Cu1 Hf1 Ni1 Pt1 in Pmmm
functional: hybrid DFT (HSE06)
lowest zone-center optical phonon frequency (negative if imaginary): 106.9 cm⁻¹

Al3 Co1 Ni1 Ru1 in P4mm
functional: MACE-MPA-0 (machine-learned potential)
lowest zone-center optical phonon frequency (negative if imaginary): 123.4 cm⁻¹

Ga1 Hf2 N1 in P6_3/mmc, uniaxial strain ∥ [1-100]: +0.5%
functional: PET-OMat-S (machine-learned potential)
lowest zone-center optical phonon frequency (negative if imaginary): 54.86 cm⁻¹

Ta5Ru in Cmmm, +1.5% uniaxial strain along [100]
functional: PET-OMat-S (machine-learned potential)
lowest zone-center optical phonon frequency (negative if imaginary): 98.26 cm⁻¹